Calculated properties

compound	symmetry	system	method	remark	result	lab value
AuAgK₂S₂	C2/m	-	r²SCAN	-	hole effective mass mh* harmonically averaged over directions 0.982 m0; isotropic shear modulus μ (Hill approximation) 10.30 GPa; modulus of elasticity (Hill average) 26.41 GPa; polycrystalline Poisson's ratio ν (Hill average) 0.282; speed of sound (longitudinal, polycrystalline) 2.711 km/s	-
C₃H₃BrN₂O₃	P2₁/m	-	SCAN+rVV10	-	hole effective mass mh* harmonically averaged over directions 2.928 m0	-
LaBi2O4Cl	P4/mmm	+0.5% biaxial strain in the (001) plane	PBEsol+D3(BJ)-ATM	doubtful	hole effective mass mh* harmonically averaged over directions 1.000 m0	-
Si2HCl5	P21/c	+3.6% uniaxial strain along [001], other dimensions held	rVV10	-	hole effective mass mh* harmonically averaged over directions 2.682 m0; strain energy 1.202 meV per atom; tension-positive uniaxial stress 0.387 GPa	-
NbNaS₂	P6̄m2	-3% biaxial strain in the (0001) plane, other dimensions held	r2SCAN+D3(BJ)	-	hole effective mass mh* harmonically averaged over directions 0.707 m0; strain energy 24.78 meV per atom; average in-plane stress (tensile positive) -8.000 GPa	-
ZrMg₂GeN₄	P2/m	-	rVV10	-	hole effective mass mh* harmonically averaged over directions 0.343 m0	-
AlBi₂S₄Cl	C2/m	at 1.5 GPa	mBEEF	-	hole effective mass mh* harmonically averaged over directions 0.652 m0	-
Ga₂B₂P₃Sb	R3m	+1.5% biaxial strain in the (0001) plane	LAK	-	hole effective mass mh* harmonically averaged over directions 0.246 m0	-
AgCNSe	Pnnm	-2.4% biaxial strain in the (010) plane	PBEsol	-	hole effective mass mh* harmonically averaged over directions 0.642 m0; strain energy 3.165 meV per atom; average in-plane stress (tensile positive) -0.893 GPa	-
carbon dioxide (CO₂)	Pnma	-	PBEsol	-	hole effective mass mh* harmonically averaged over directions 3.708 m0	-
perovskite cadmium titanium oxide	Pnma	-1.6% uniaxial strain along [001]	PBEsol	-	hole effective mass mh* harmonically averaged over directions 4.814 m0; median optical transition energy E_med 4.703 eV; strain energy 2.160 meV per atom; tension-positive uniaxial stress -3.777 GPa	-
cubic lead titanium oxide	-	-	r²SCAN	-	hole effective mass mh* harmonically averaged over directions 0.452 m0; median optical transition energy E_med 5.720 eV	-
KBaBi	F-43m	-	SOGGA	doubtful	hole effective mass mh* harmonically averaged over directions 0.969 m0	-
NaAlSTe	I212121	-	HSE06	doubtful	hole effective mass mh* harmonically averaged over directions 1.104 m0	-
In2CdS4	Fd-3m	-	r²SCAN	-	hole effective mass mh* harmonically averaged over directions 0.961 m0	hole mass = 0.3 m_e
C₃H₉ClSi	P2₁/m	-	HSE06+D3	doubtful	hole effective mass mh* harmonically averaged over directions 2.155 m0	-
post-aragonite strontium carbonate	-	-	PBEsol	doubtful	hole effective mass mh* harmonically averaged over directions 1.612 m0	-
Cd2GeSiN4	I-42m	-1.5% biaxial strain in the (001) plane	mBJ	-	hole effective mass mh* harmonically averaged over directions 1.601 m0	-
Ga₅InP₃As₃	Pmm2	-	r²SCAN	-	hole effective mass mh* harmonically averaged over directions 0.173 m0; isotropic shear modulus μ (Hill approximation) 48.01 GPa; modulus of elasticity (Hill average) 119.4 GPa; polycrystalline Poisson's ratio ν (Hill average) 0.244; empirically estimated Vickers hardness 7.250 GPa	-
Sr₃BaO₃	Imm2	+0.5% biaxial strain in the (001) plane	PBEsol	doubtful: the gap is so narrow that the bands may be inverted	hole effective mass mh* harmonically averaged over directions 0.457 m0	-
Sr₂CN₂H₂	P3̄m1	-	rev-vdW-DF2	-	hole effective mass mh* harmonically averaged over directions 1.334 m0	-
InS	Pnnm	+1% uniaxial strain along [001]	r²SCAN	-	hole effective mass mh* harmonically averaged over directions 0.551 m0; strain energy 0.487 meV per atom; tension-positive uniaxial stress 0.619 GPa	-
Ca₄SbBr₅	C2/m	+3% uniaxial strain along [010], other dimensions held	r²SCAN	-	hole effective mass mh* harmonically averaged over directions 0.653 m0; strain energy 4.347 meV per atom; tension-positive uniaxial stress 1.350 GPa	-
Zn₃Be₃Se₄Te₂	P3m1	-	PBEsol	-	hole effective mass mh* harmonically averaged over directions 0.324 m0	-